Simulation summary

When CsLi2TlTiO4 in Ima2 is calculated with r2SCAN+rVV10, the formation energy is -2.24 eV per atom.